DFT results

compound & space group & system & theory & remark & surface energy [J/m2] \\
\hline
tetragonal AlCoCu$_5$ & I4mm, #107 & (100)-oriented surface, film thickness 3.9 Å & SevenNet-0 (machine-learned potential) & - & 1.63 \\
tetragonal Co$_5$Fe & P4/mmm, #123 & (110)-oriented surface, film thickness 6.9 Å & DFT (r2SCAN) & doubtful: it includes the strain energy of another functional's geometry & 2.46 \\
orthorhombic NY$_3$Zn & Cmcm, #63 & (100)-oriented surface, film thickness 5.3 Å & DFT (PBEsol) & - & 1.32 \\
TiSi2-type Al$_2$Ru & - & (100)-oriented surface, film thickness 10.6 Å & DFT (r2SCAN) & - & 2.60 \\
Sc5IrNi4 & P4/mmm & (110) surface, 8.8 Å film & hybrid DFT (HSE06) & doubtful: it includes the strain energy of another functional's geometry & 1.43 \\
tetragonal IrMo & P4/mmm, #123 & (101)-oriented surface, film thickness 8.9 Å & HISS+SOC & doubtful: it includes the strain energy of another functional's geometry & 3.05 \\
In2HfCl2Br4 & C2/m & (001) surface, 17.9 Å film & MACE-MPA-0 (machine-learned potential) & - & 0.03 \\
rhombohedral Mo$_4$NbTa$_2$Ti & R$\bar{3}$m, #166 & (11$\bar{2}$0)-oriented surface, film thickness 6.8 Å & DFT (PBEsol) & - & 2.86 \\
tetragonal Ag$_2$CdSiTe$_4$ & I$\bar{4}$2m, #121 & (100)-oriented surface, film thickness 12.5 Å & DFT (PBEsol) & - & 0.45 \\
tetragonal CN$_2$Ti$_3$ & P4/nmm, #129 & (100)-oriented surface, film thickness 7.5 Å & hybrid DFT (HSE06) & doubtful: it includes the strain energy of another functional's geometry & 3.28 \\
rhombohedral Ag$_2$Al$_2$Cu & R3m, #160 & (11$\bar{2}$0)-oriented surface, film thickness 5.7 Å & DFT (r2SCAN) & - & 1.06 \\
Ba2SrAg & Pnma & (010) surface, 11.1 Å film & DFT (PBEsol) & - & 0.41 \\
tetragonal dirubidium chromium tetrachloride (Rb$_2$CrCl$_4$) & I4/mmm, #139 & (100)-oriented surface, film thickness 9.9 Å & PBEsol+U & doubtful: it includes the strain energy of another functional's geometry & 0.17 \\
rhombohedral Au$_2$In$_2$Pd$_3$Sn & R3m, #160 & (11$\bar{2}$0)-oriented surface, film thickness 4.4 Å & DFT (r2SCAN) & doubtful: it includes the strain energy of another functional's geometry & 0.85 \\
monoclinic Cd$_2$OS & Cm, #8 & (010)-oriented surface, film thickness 3.9 Å & MACE-MPA-0 (machine-learned potential) & - & 0.30 \\
CdSiSb2 & I-42d & (110) surface, 9.0 Å film & hybrid DFT (HSE06) & - & 0.49 \\
orthorhombic RuSiTi & Pnma, #62 & (100)-oriented surface, film thickness 12.1 Å & r²SCAN+SOC & - & 2.73 \\
tetragonal AlCaPt$_2$Sc & I$\bar{4}$m2, #119 & (100)-oriented surface, film thickness 8.3 Å & r²SCAN+SOC & - & 1.22 \\
monoclinic BiGaO$_3$ & P2$_1$/c, #14 & (001)-oriented surface, film thickness 15.1 Å & DFT (r2SCAN) & - & 0.47 \\
triclinic zinc metatitanate (ZnTiO$_3$) & P$\bar{1}$, #2 & (001)-oriented surface, film thickness 10.0 Å & DFT (r2SCAN) & - & 0.64 \\
La8AgGa2 & C2/m & (010) surface, 7.7 Å film & hybrid DFT (HSE06) & doubtful: it includes the strain energy of another functional's geometry & 0.78 \\
tetragonal Au$_2$Nb & I4/mmm, #139 & (001)-oriented surface, film thickness 6.0 Å & rVV10+SOC & - & 1.34 \\
RuPd2NiGe2 & P42/nmc & (001) surface, 19.1 Å film & PET-OMat-S (machine-learned potential) & - & 1.08 \\
orthorhombic AgAl$_3$Ti$_2$ & Cmmm, #65 & (010)-oriented surface, film thickness 6.2 Å & EAM (force field) & - & 1.27 \\
monoclinic F$_6$K$_3$La & C2/m, #12 & (010)-oriented surface, film thickness 6.7 Å & HISS+SOC & doubtful: it includes the strain energy of another functional's geometry & 0.24 \\
tetragonal GaNiZr$_4$ & I422, #97 & (100)-oriented surface, film thickness 10.0 Å & r²SCAN+rVV10 & - & 2.20 \\
tetragonal Nb$_5$Te$_4$ & I4/m, #87 & (101)-oriented surface, film thickness 13.7 Å & r²SCAN+SOC & doubtful: it includes the strain energy of another functional's geometry & 1.00 \\
cubic F$_6$FeFr$_3$ & Fm$\bar{3}$m, #225 & (110)-oriented surface, film thickness 10.1 Å & hybrid DFT (HSE06) & - & 0.23 \\
tetragonal GaNi$_2$SbZr$_2$ & I$\bar{4}$2d, #122 & (110)-oriented surface, film thickness 6.3 Å & r²SCAN+rVV10 & - & 2.18 \\
cubic CoGeRuTi & F$\bar{4}$3m, #216 & (110)-oriented surface, film thickness 4.2 Å & PET-OMat-S (machine-learned potential) & - & 1.66 \\
trigonal Ni$_6$Sc$_2$Si & P$\bar{3}$m1, #164 & (0001)-oriented surface, film thickness 21.2 Å & PET-OMat-S (machine-learned potential) & - & 1.53 \\
cubic Ga$_2$PdRu & Fm$\bar{3}$m, #225 & (110)-oriented surface, film thickness 6.4 Å & BEEF-vdW & doubtful: it includes the strain energy of another functional's geometry & 1.12 \\